Simulation summary

Ru2B3C [Fmm2]
functional: RPA@r2SCAN
remark: doubtful: it includes the strain energy of another functional's geometry
mixing energy relative to RuB₂ and RuC₂ in the Pmmn structure: 144.2 meV/atom